Simulation summary

* monoclinic BaAgMnV2O8 in #8: r²SCAN+U net moment 0.00 μB/atom
* orthorhombic Cs3AuGe4 in #59: r²SCAN+rVV10 net moment 0.00 μB/atom
* Cr2VO4 in I41md: r²SCAN+U (remark: the magnetic order is undecided) net moment 1.29 μB/atom
* hexagonal MnTiN2 in #186: r²SCAN net moment 0.00 μB/atom
* trigonal LiMg2B in #164: r²SCAN net moment 0.00 μB/atom
* Pm2O3 in C2/m: r²SCAN (remark: 4f moments left out) net moment 0.00 μB/atom
* trigonal Ti3CoOsCu in #156: r²SCAN net moment 0.10 μB/atom
* cubic Ti2FeAl in #225: PBE net moment 0.00 μB/atom